DFT results

- surface of dried amorphous SiO$_{2}$, with exposed Si atoms under strain and 1.4 free OH per square nanometre, N atom (bonded to 2 N) of intact adsorbed benzotriazole, θ = 0.69 nm⁻²: PBEsol ΔSCF on r2SCAN+rVV10 geometries (remark: not checked against measurements; one small patch, and a learned potential made the glass; the surface is metastable, as it has a lower form; less sure, as electrons probably drifted into a level that the hole pulls down) core-level N 1s binding-energy shift (relative to N bonded to 2 N in gaseous benzotriazole) 1.58 eV
- hydroxylated monoclinic HfO2(-111), with 2.3 terminal OH and 2.3 bridging OH per nm², N atom (bonded to 2 C and Hf) of intact adsorbed Hf(NEtMe)4, coverage 0.76 per nm²: HSE06 ΔSCF on r2SCAN+rVV10 geometries (remark: not checked against measurements) N 1s core-level shift relative to N bonded to 2 C and one Hf in gas-phase Hf(NEtMe)4 -0.48 eV
- beta-silicon nitride, Re substitutional on Si (Re$_{\mathrm{Si}}$), charge -1, atom: N with 2 Si at 1.68 to 1.69 Å and 1 Re at 1.90 Å, 1.9 Å from the defect: r2SCAN ΔSCF (remark: such values missed their lab check) N 1s core-level shift relative to the same site in the perfect crystal -0.95 eV, N 1s BE shift referenced to the mean over N sites in the pristine host -1.25 eV, initial-state component of the nitrogen 1s XPS chemical shift, referenced to the same crystallographic site in the defect-free host -0.55 eV, final-state term of the N 1s CLS (referenced to the equivalent site in the defect-free bulk) -0.40 eV
- bare α-Al2O3(0001), N atom (bonded to 2 C and Zr, and to Al of the surface; one of 3 alike) of intact adsorbed Zr(NMe2)4, coverage 0.73 per nm²: r2SCAN ΔSCF on r2SCAN+rVV10 geometries (remark: not checked against measurements) N 1s CLS (reference: N coordinated to 2 C and 1 Zr in a free Zr(NMe2)4 molecule) 0.79 eV, initial-state effect on the N 1s XPS shift from N bound to 2 C and Zr in the free Zr(NMe2)4 molecule 1.41 eV, final-state (screening) part of the N 1s shift (relative to N bonded to 2 C and Zr in gaseous Zr(NMe2)4) -0.62 eV